First-principles data

[PBEsol] SeTe5Zn6 (space group No. 115) (remark: without LO-TO splitting): highest zone-center phonon = 210 cm-1
[PBEsol] BiCsKS4Sc (space group No. 10) (remark: without LO-TO splitting): highest zone-center phonon = 276 cm-1
[EAM (force field)] AgPtCuAl (space group Pmmm) (remark: doubtful: it relaxed to a cell whose proportions differ from the given one's by over 8%; without LO-TO splitting): highest zone-center phonon = 296 cm-1
[PBEsol+D3] CdGeIn2N4 (space group No. 121) (remark: without LO-TO splitting): highest zone-center phonon = 688 cm-1
[r2SCAN+rVV10] MgSe2Sn (space group No. 186), +0.8% uniaxial strain along [1-100] (remark: without LO-TO splitting): highest zone-center phonon = 305 cm-1
[rVV10] AsCaClMg (space group No. 166), at 1.5 GPa (remark: without LO-TO splitting): highest zone-center phonon = 288 cm-1
[PBEsol] NaGaIn2F6 (space group R-3m) (remark: without LO-TO splitting): highest zone-center phonon = 511 cm-1
[r2SCAN] Ag2MgHgF6 (space group R-3) (remark: without LO-TO splitting): highest zone-center phonon = 466 cm-1